DFT results

Zr3Si2 (space group P4/mbm); PBEsol; bulk modulus B 142 GPa